{"formula": "[Al(C6H4O2)3]3− in water", "case": "octahedral, singlet, ligand bound by 6 phenolic O; ligand, in any protonation state: catecholate", "xc": "B3LYP-D4/C-PCM with 12 explicit outer waters", "mean Al–OAr bond length [angstrom]": 1.919, "number of hydrogen bonds donated to outer-sphere water molecules": 0.00, "H-bond count with outer waters (solute as acceptor)": 9}